Sn<sub>12</sub>Ge<sub>11</sub>TeO<sub>48</sub> (Cmmm) was studied in B3LYP, where its volume equals 11.1 Å³ per atom.
Within r2SCAN+rVV10, CsTa5W10SnSb2 (C2/m) is found to have a volume of 19.9 Å³ per atom.
Within r2SCAN+rVV10, NaGeSi<sub>2</sub>BO<sub>8</sub> (P-1) is found to have a volume of 11.5 Å³ per atom.
Within DFT-r2SCAN, CsMo<sub>2</sub>O<sub>6</sub> (Cmmm) is found to have a volume of 15.1 Å³ per atom.